Computed values

HfPtSe3Te [P3m1] (biaxial ε∥ = -1%, (0001) plane) was studied in PBE+D3(BJ), where its a-axis lattice constant equals 3.753 Å, its c lattice constant equals 11.50 Å, its density ρ equals 8.735 g cm⁻³, its mean nearest-neighbor separation equals 2.624 Å, its d_min(Te–first shell) equals 2.622 Å and its largest Te–ligand distance in the first coordination shell equals 2.622 Å.
AgLi2CuS2 [P-6m2] was studied in DFT-PBEsol, where its a-axis lattice constant equals 4.057 Å, its c lattice constant equals 6.572 Å, its density ρ equals 4.421 g cm⁻³ and its mean nearest-neighbor separation equals 2.511 Å.
Within DFT-r2SCAN, CdSiNSb [P3m1] (P = 0.5 GPa) is found to have an a-axis lattice constant of 3.872 Å, a c lattice constant of 6.494 Å, a density ρ of 5.441 g cm⁻³, a mean nearest-neighbor separation of 2.072 Å, a d_min(Sb–first shell) of 2.572 Å and a largest Sb–ligand distance in the first coordination shell of 2.876 Å.
InGaS2 [P-6m2] (biaxial ε∥ = +2%, (0001) plane) was studied in PBE+D3(BJ), where its a-axis lattice constant equals 3.808 Å, its c lattice constant equals 15.63 Å, its density ρ equals 4.209 g cm⁻³, its mean nearest-neighbor separation equals 2.464 Å, its d_min(In–first shell) equals 2.515 Å and its largest In–ligand distance in the first coordination shell equals 2.784 Å.
Within DFT-PBE, TiMoN2 [P-6m2] (-1.2% [1-100] uniaxial strain) is found to have an a-axis lattice constant of 2.870 Å, a c lattice constant of 5.425 Å, a density ρ of 7.316 g cm⁻³, a mean nearest-neighbor separation of 2.135 Å, a d_min(N–first shell) of 2.129 Å and a largest N–ligand distance in the first coordination shell of 2.157 Å.
NbMo [Cmm2] was studied in DFT-r2SCAN, where its a-axis lattice constant equals 3.214 Å, its b-axis length equals 4.584 Å, its c lattice constant equals 13.61 Å, its density ρ equals 9.388 g cm⁻³, its mean nearest-neighbor separation equals 2.742 Å and its d_min(Mo–first shell) equals 2.685 Å.
Ru4Pt2NiAl7 [P4mm] (P = 4 GPa) was studied in DFT-r2SCAN, where its a-axis lattice constant equals 3.001 Å, its c lattice constant equals 20.34 Å, its density ρ equals 9.444 g cm⁻³, its mean nearest-neighbor separation equals 2.538 Å, its d_min(Ru–first shell) equals 2.510 Å and its largest Ru–ligand distance in the first coordination shell equals 3.001 Å.
Within rev-vdW-DF2, iron selenide (FeSe) [P4/nmm] (remark: doubtful) is found to have an a-axis lattice constant of 3.642 Å, a c lattice constant of 5.470 Å, a density ρ of 6.170 g cm⁻³, a mean nearest-neighbor separation of 2.300 Å, a d_min(Se–first shell) of 2.300 Å and a largest Se–ligand distance in the first coordination shell of 2.300 Å. In the lab, it shows a = 3.78, c = 5.53 Å (B10) and a density of 6.7 g/cm³ (300 K).
rutile GeO2 [P42/mnm] was studied in DFT-r2SCAN, where its a-axis lattice constant equals 4.414 Å, its c lattice constant equals 2.878 Å, its density ρ equals 6.197 g cm⁻³, its mean nearest-neighbor separation equals 1.881 Å, its d_min(Ge–first shell) equals 1.881 Å and its largest Ge–ligand distance in the first coordination shell equals 1.909 Å. Experiment gives it a = 4.4, c = 2.87 Å (C4 (rutile) type) and a density of 6.239 g/cm³ (tetragonal, 298 K).
Within DFT-PBEsol, ScGaInAlO6 [Cm] (+1.6% [010] uniaxial strain) is found to have an a-axis lattice constant of 12.72 Å, a b-axis length of 3.222 Å, a c lattice constant of 5.930 Å, a density ρ of 4.924 g cm⁻³, a mean nearest-neighbor separation of 1.869 Å and a d_min(Ga–first shell) of 1.831 Å.
Within DFT-PBE, Zr4GaAlC2 [P-6m2] is found to have an a-axis lattice constant of 3.325 Å, a c lattice constant of 14.43 Å, a density ρ of 5.835 g cm⁻³ and a mean nearest-neighbor separation of 2.480 Å.
Co2Ag [I4/mmm] (biaxial ε∥ = -2.4%, (001) plane) was studied in DFT-PBEsol, where its a-axis lattice constant equals 2.606 Å, its c lattice constant equals 10.94 Å, its density ρ equals 10.09 g cm⁻³, its mean nearest-neighbor separation equals 2.427 Å, its d_min(Co–first shell) equals 2.337 Å and its largest Co–ligand distance in the first coordination shell equals 2.337 Å.
K5AgS3 [P-62m] (+1.5% biaxial strain in the (0001) plane) was studied in DFT-PBEsol, where its a-axis lattice constant equals 8.589 Å, its c lattice constant equals 4.649 Å, its density ρ equals 2.233 g cm⁻³, its mean nearest-neighbor separation equals 2.872 Å, its d_min(K–first shell) equals 3.065 Å and its largest K–ligand distance in the first coordination shell equals 3.334 Å.
Within DFT-PBE, BiNb2SbS4 [P-3m1] (+0.5% biaxial strain in the (0001) plane) is found to have an a-axis lattice constant of 3.403 Å, a c lattice constant of 17.39 Å, a density ρ of 6.138 g cm⁻³, a mean nearest-neighbor separation of 2.572 Å, a d_min(Sb–first shell) of 2.772 Å and a largest Sb–ligand distance in the first coordination shell of 2.772 Å.
In4PAsSb2 [I-4] was studied in DFT (LDA), where its a-axis lattice constant equals 6.204 Å, its c lattice constant equals 12.33 Å, its density ρ equals 5.659 g cm⁻³, its mean nearest-neighbor separation equals 2.616 Å, its d_min(As–first shell) equals 2.621 Å and its largest As–ligand distance in the first coordination shell equals 2.621 Å.
ScCuMn2S4 [P4/mmm] (P = 8 GPa) was studied in DFT-PBE, where its a-axis lattice constant equals 4.290 Å, its c lattice constant equals 6.439 Å, its density ρ equals 4.856 g cm⁻³, its mean nearest-neighbor separation equals 2.298 Å, its d_min(Sc–first shell) equals 2.711 Å and its largest Sc–ligand distance in the first coordination shell equals 2.711 Å.